When AlN3Ti2 [I4/mmm] is calculated with r²SCAN, the formation enthalpy is -1.70 eV/atom.
We ran r2SCAN+rVV10 on GePb3Sn2Te6 [P3m1] (NSP calculation) and found that its formation enthalpy is -0.33 eV/atom.
When NiPd5 [P-6m2] is calculated with r²SCAN, the formation enthalpy is 0.03 eV/atom.
We ran r²SCAN on Au2BiSi3 [P-1] and found that its formation enthalpy is 0.04 eV/atom.
When Ruddlesden–Popper O7Sr3Ti2 [I4/mmm] is calculated with r2SCANh, the formation enthalpy is -3.42 eV/atom.
When CrSi2Ti [Cmmm] is calculated with r²SCAN, the formation enthalpy is -0.49 eV/atom.
When HgK2Te2 [I-42d] is calculated with r2SCAN+rVV10, the formation enthalpy is -0.88 eV/atom.
We ran r2SCAN+rVV10 on Bi2Hf2Si3 [Pmmn] and found that its formation enthalpy is -0.35 eV/atom.
When CrIn2Te6 [C2/m] is calculated with r2SCAN+rVV10, the formation enthalpy is -0.23 eV/atom.
We ran r²SCAN on Ba2CaMnSe4 [P2/m] and found that its formation enthalpy is -1.89 eV/atom.
When Co5Pd3 [P4/nmm] is calculated with r²SCAN, the formation enthalpy is 0.00 eV/atom.
When Sr3Ni2O6 [R-3c] is calculated with r²SCAN, the formation enthalpy is -2.21 eV/atom.
When Sc2Ge5 [Imma] is calculated with r²SCAN, the formation enthalpy is -0.41 eV/atom.
We ran r²SCAN on CoPd5Te [P4/mmm] and found that its formation enthalpy is -0.15 eV/atom.
We ran r²SCAN on CaCuS2Sn [P21/m] and found that its formation enthalpy is -1.13 eV/atom.
When Cu2NiO5W [P-1] is calculated with r2SCAN+U, the formation enthalpy is -1.39 eV/atom.